DFT results

[HSE06 on r²SCAN geometries] amorphous InGaZnO4 (cooled at 270 K/ps), O atom (bonded to 2 In and 2 Ga; 2.79 Å from the defect) at an O vacancy (charge 0; the missing O was bonded to 2 In and 1 Ga; nearest metals In at 1.7 Å, In at 2.1 Å, Ga at 2.4 Å, Ga at 3.1 Å and Ga at 3.4 Å) (remark: such values missed their lab check; a learned potential made the glass; the structure isn't a minimum in HSE06): quadrupole coupling C_Q of ¹⁷O = 2.18 MHz